DFT results

- a-InGaZnO4, Zn atom (bonded to 4 O; 3.88 Å from the defect) at an O vacancy (charge 0; the missing O was bonded to 1 Ga and 2 Zn; nearest metals Ga at 1.5 Å, Zn at 1.5 Å, Zn at 2.2 Å, Ga at 3.2 Å and Ga at 3.6 Å): LAK on r2SCAN geometries (remark: such values missed their lab check; a learned potential made the glass) ⁶⁷Zn quadrupolar coupling constant C_Q 32.5 MHz